Calculated properties

GGA-PBEsol predicts that Li4Ti2SiGeO10 (P-4m2) (remark: doubtful: the cell and its end members may not have kept one structure) has an energy relative to the composition-weighted average of Li2TiGeO5 and Li2TiSiO5 in their P4/nmm forms of 1.750 meV atom⁻¹.